We ran r2SCAN+rVV10 on a parallel bilayer of BN midway between Ab Bc and Ab Ca stacking (under a vertical pressure of 4 GPa, sites lettered from the bottom, anions in capitals) (remark: not checked against measurements) and found that its energy (enthalpy) relative to Ab Bc stacking is 9.29 meV per unit cell and its van der Waals gap (distance between facing atomic planes) is 3.082 Å.